DFT results

* aqueous-phase deprotonation step [Sr(C4H4O6)(H2O)6] → [Sr(C4H4O6)(OH)(H2O)5]⁻ + H⁺, ligand, in any protonation state: L-tartrate: LC-ωPBE-D3(BJ)/SMD//B3LYP-D4 with no outer waters and a literature proton hydration energy (remark: the same calculation in ωB97M-V/SMD missed its lab check; the method's mean absolute error on like measurements is 4.1 log units) pKa at 25 °C 19.1
* [Ce(C3H3O4)(H2O)7]³⁺(aq) ⇌ [Ce(C3H3O4)(OH)(H2O)6]²⁺(aq) + H⁺(aq), ligand, in any protonation state: malonate: ωB97M-V/C-PCM//B3LYP-D4 with no outer waters and a literature proton hydration energy (remark: the same calculation in ωB97M-V/SMD missed its lab check) pKa at 25 °C -14.3
* dissociation equilibrium [Zr(C2O4)(H2O)6]²⁺ ⇄ H⁺ + [Zr(C2O4)(OH)(H2O)4]⁺ + H2O in aqueous medium, ligand, in any protonation state: oxalate: ωB97M-V/SMD//B3LYP-D4 with no outer waters and a literature proton hydration energy (remark: this method missed its lab check; the method's mean absolute error on like measurements is 4.1 log units) pKa at 25 °C -5.9, standard Gibbs energy of reaction at 25 °C -33.7 kJ/mol
* reaction [TeO(HO2)2(OH)3]⁻(aq) ⇌ [TeO2(HO2)2(OH)2]²⁻(aq) + H⁺(aq), ligand, in any protonation state: peroxide: PBE0-D3(BJ)/SMD//B3LYP-D4 with 12 explicit outer waters (remark: the same calculation in ωB97M-V/SMD missed its lab check; the method's mean absolute error on like measurements is 2.2 log units) pKa at 25 °C 8.4
* dissociation equilibrium [Sn(C2H8NO)(OH)(H2O)2]²⁺ ⇄ H⁺ + [Sn(C2H7NO)(OH)(H2O)]⁺ + H2O in aqueous medium, ligand, in any protonation state: ethanolamine: r²SCAN-D4/SMD//B3LYP-D4 with 12 explicit outer waters (remark: the same calculation in ωB97M-V/SMD missed its lab check; the method's mean absolute error on like measurements is 2.6 log units) pKa at 25 °C 4.4
* the aqueous equilibrium [Cu(C2H3N3)2(H2O)3]²⁺ ⇌ [Cu(C2H2N3)(C2H3N3)(H2O)3]⁺ + H⁺, ligand, in any protonation state: 1,2,4-triazole: ωB97M-V/C-PCM//B3LYP-D4 with no outer waters and a literature proton hydration energy (remark: the same calculation in ωB97M-V/SMD missed its lab check) pKa at 25 °C 1.2
* solution-phase equilibrium [Ru(HSO4)(H2O)5]⁺ ⇄ [Ru(SO4)(H2O)5] + H⁺ (solvent: water), ligand, in any protonation state: sulfate: PBE0-D3(BJ)/SMD//B3LYP-D4 with 12 explicit outer waters (remark: the same calculation in ωB97M-V/SMD missed its lab check; the method's mean absolute error on like measurements is 2.2 log units) pKa at 25 °C -1.5
* aqueous-phase deprotonation step [Au(C5H7O2)(H2O)] → [Au(C5H7O2)(OH)]⁻ + H⁺, ligand, in any protonation state: acetylacetonate: r²SCAN-D4/SMD//B3LYP-D4 with no outer waters and a literature proton hydration energy (remark: the same calculation in ωB97M-V/SMD missed its lab check; the method's mean absolute error on like measurements is 4.0 log units) pKa at 25 °C 6.9